DFT results

| formula | symmetry | method | K0 [GPa] |
|---|---|---|---|
| CuSnSb | P3m1 | DFT (PBEsol) | 49 |
| CrFe2S4 | Cm | MACE-MPA-0 (machine-learned potential) | 66 |
| CaRuCoO6 | P-31m | PET-OMat-S (machine-learned potential) | 86 |
| Zr2MnPt9 | P4/mmm | DFT (PBEsol) | 247 |